Calculated properties

| compound | case | method | Wiberg bond index of the Si–N bond to the leaving group | charge of the central Si in Knizia's intrinsic atomic orbital scheme [e] | partial charge on the leaving nitrogen from intrinsic atomic orbital analysis [e] | Wiberg bond index of the newly formed Si–F bond |
|---|---|---|---|---|---|---|
| intermediate in the aqueous cleavage of the Si-N bond of Si(NHSiH3)(OH)2-NHSiH3 (a cluster model of silicon nitride) by HF with H3PO4 | 3 further explicit waters, etchant at 1 mol/L, its parts already together, associative path; at this point: adduct | ωB97M-V/SMD//B3LYP-D4 | 0.41 | 1.84 | -0.94 | 0.50 |